{"compound": "trigonal LN", "system": "Mn atom occupying a Li lattice site, Δμ_i = 0 for all elements, relative to the elemental phases", "method": "r2SCAN with HSE06 band edges", "remark": "not checked against measurements", "energy of defect formation with the Fermi level at the gap centre [eV]": -0.75, "stable charge state q at midgap E_F [e]": 3}